Simulation summary

We ran r2SCAN+U on UTaO5 (uranium tantalum oxide) (C2/c, no. 15) and found that its density is 8.45 g/cm^3 and its formation energy with respect to competing phases is -11 meV per atom. We ran r2SCAN+rVV10 on AcIrSe3 (actinium iridium selenide) (Pnma, no. 62) and found that its density is 9.34 g/cm^3, its formation energy with respect to competing phases is 26 meV per atom and its atomization energy per atom is 5.23 eV atom⁻¹. When RbPbLaF6 (rubidium lead lanthanum fluoride) (Imm2, no. 44) is calculated with r2SCAN+U, the density is 5.61 g/cm^3 and the formation energy with respect to competing phases is 26 meV per atom. When LiAc2I3 (lithium actinium iodide) (I4/mmm, no. 139) is calculated with r²SCAN, the density is 6.14 g/cm^3, the formation energy with respect to competing phases is 96 meV per atom, the atomization energy per atom is 3.26 eV atom⁻¹ and the DOS at the Fermi level is 0.18 per eV per atom. We ran r²SCAN on AlOsRe4V3W (I4/mmm, no. 139) and found that its density is 15.27 g/cm^3, its formation energy with respect to competing phases is 47 meV per atom, its atomization energy per atom is 6.73 eV atom⁻¹ and its DOS at the Fermi level is 0.33 per eV per atom. When NaAg3Ru4O12 (sodium silver ruthenium oxide) (R-3m, no. 166) is calculated with r²SCAN, the density is 6.08 g/cm^3, the formation energy with respect to competing phases is 48 meV per atom and the atomization energy per atom is 4.35 eV atom⁻¹. We ran r²SCAN on LaYNiGa2 intermetallic (Cmcm, no. 63) and found that its density is 6.56 g/cm^3, its atomization energy per atom is 4.18 eV atom⁻¹ and its DOS at the Fermi level is 0.864 per eV per atom. We ran B3LYP on AlBiCu16Ge7S32Zn7 (Cm, no. 8) and found that its density is 4.17 g/cm^3. We ran r²SCAN on Ta4Rh9Pt7 intermetallic (Pmm2, no. 25) and found that its density is 16.86 g/cm^3, its formation energy with respect to competing phases is 6 meV per atom, its atomization energy per atom is 6.63 eV atom⁻¹ and its DOS at the Fermi level is 0.74 per eV per atom. When ordered SrSn0.5Ge1.5P3O12 (P-1, no. 2) is calculated with r2SCANh, the density is 3.96 g/cm^3 and the formation energy with respect to competing phases is 38 meV per atom. We ran r²SCAN on Zr2NbVSi2 (P-4m2) and found that its density is 6.14 g/cm^3, its formation energy with respect to competing phases is 6 meV per atom, its atomization energy per atom is 6.11 eV atom⁻¹ and its DOS at the Fermi level is 0.33 per eV per atom. As measured, CaTe (Fm-3m) has a density of 4.33 g/cm³ (B1) and a cohesive energy of 662 kJ/mol (heats of formation). We ran r2SCAN+rVV10 on rock-salt CaTe (Fm-3m) and found that its density is 4.35 g/cm^3, its formation energy with respect to competing phases is -998 meV per atom and its atomization energy per atom is 4.29 eV atom⁻¹. We ran r²SCAN on FeSi64 (P-43m) and found that its density is 2.38 g/cm^3, its formation energy with respect to competing phases is 37 meV per atom and its atomization energy per atom is 4.64 eV atom⁻¹. When BaPbO2 (barium lead oxide) (C2/c, no. 15) is calculated with r²SCAN, the density is 7.80 g/cm^3, the formation energy with respect to competing phases is 57 meV per atom and the atomization energy per atom is 4.65 eV atom⁻¹. We ran r²SCAN on BeO9Si4 (Ccc2, no. 37) and found that its density is 2.53 g/cm^3 and its atomization energy per atom is 6.39 eV atom⁻¹. We ran r²SCAN on Ni12In10SnBi3 intermetallic (R3m, no. 160) and found that its density is 8.68 g/cm^3, its formation energy with respect to competing phases is 27 meV per atom, its atomization energy per atom is 3.62 eV atom⁻¹ and its DOS at the Fermi level is 0.51 per eV per atom. We ran r²SCAN on La7O15 (Cm, no. 8) and found that its density is 5.81 g/cm^3, its formation energy with respect to competing phases is 47 meV per atom and its atomization energy per atom is 6.14 eV atom⁻¹. We ran r²SCAN on Sc6Ge2CSe3 (C2/m) and found that its density is 4.71 g/cm^3, its formation energy with respect to competing phases is 57 meV per atom, its atomization energy per atom is 5.28 eV atom⁻¹ and its DOS at the Fermi level is 0.13 per eV per atom. We ran r2SCAN+rVV10 on NaMo8In (P4/nmm) and found that its density is 8.61 g/cm^3, its formation energy with respect to competing phases is 82 meV per atom, its atomization energy per atom is 5.15 eV atom⁻¹ and its DOS at the Fermi level is 0.67 per eV per atom. As measured, K2Cr4O13 (Pc) has a density of 2.66 g/cm³ (X-ray density, X-ray diffraction). We ran r²SCAN on potassium tetrachromate (P21/c, no. 14) and found that its density is 2.74 g/cm^3, its formation energy with respect to competing phases is 22 meV per atom and its atomization energy per atom is 4.64 eV atom⁻¹. We ran GGA-PBEsol on B3AsO6 (C2/c) and found that its density is 2.61 g/cm^3 and its formation energy with respect to competing phases is 42 meV per atom. When ZrAu3 intermetallic (Pmmn, no. 59) is calculated with r²SCAN, the density is 15.51 g/cm^3, the formation energy with respect to competing phases is -19 meV per atom, the atomization energy per atom is 4.54 eV atom⁻¹ and the DOS at the Fermi level is 0.49 per eV per atom. We ran r²SCAN on Ta4Au4C3 (tantalum gold carbide) (R-3m, no. 166) and found that its density is 16.28 g/cm^3, its formation energy with respect to competing phases is 4 meV per atom, its atomization energy per atom is 6.67 eV atom⁻¹ and its DOS at the Fermi level is 0.29 per eV per atom. When AlV2F12 (aluminum vanadium fluoride) (P21, no. 4) is calculated with r2SCAN+U+rVV10, the density is 3.41 g/cm^3, the formation energy with respect to competing phases is 29 meV per atom and the DOS at the Fermi level is 0.59 per eV per atom. Experiment gives GeSSe (β) a density of 3.6 g/cm³ (phase obtained by shock compression). When GeSSe (P42/nmc, no. 137) is calculated with r²SCAN, the density is 3.92 g/cm^3, the formation energy with respect to competing phases is 62 meV per atom and the atomization energy per atom is 3.40 eV atom⁻¹. When NdRuSi2 (neodymium ruthenium silicide) (P21/m, no. 11) is calculated with r²SCAN, the density is 6.77 g/cm^3, the formation energy with respect to competing phases is -32 meV per atom and the DOS at the Fermi level is 0.39 per eV per atom. When Y16Bi16H (yttrium bismuth hydride) (P-4m2, no. 115) (NSP calculation) is calculated with r²SCAN, the density is 7.83 g/cm^3, the atomization energy per atom is 4.24 eV atom⁻¹ and the DOS at the Fermi level is 0.18 per eV per atom. We ran r²SCAN on BaPtAl intermetallic (P213, no. 198) and found that its density is 7.29 g/cm^3, its formation energy with respect to competing phases is -26 meV per atom, its atomization energy per atom is 4.69 eV atom⁻¹ and its DOS at the Fermi level is 0.61 per eV per atom. Experimentally, Ag2S (acanthite (Ag2S III, monoclinic), P21/c) has a density of 7.248 g/cm³ (298 K, X-ray diffraction). We ran HSE on disilver sulfide (P212121, no. 19) and found that its density is 7.40 g/cm^3. When YB3O6 (P-1) is calculated with r2SCAN+rVV10, the density is 3.57 g/cm^3 and the atomization energy per atom is 6.96 eV atom⁻¹. We ran r²SCAN on Ba2ZrTiS6 (Pc) and found that its density is 4.23 g/cm^3, its formation energy with respect to competing phases is 28 meV per atom and its atomization energy per atom is 5.22 eV atom⁻¹. We ran r2SCAN+rVV10 on NbMo2O8 (niobium molybdenum oxide) (Cm, no. 8) and found that its density is 4.56 g/cm^3, its formation energy with respect to competing phases is 32 meV per atom, its atomization energy per atom is 6.13 eV atom⁻¹ and its DOS at the Fermi level is 0.20 per eV per atom.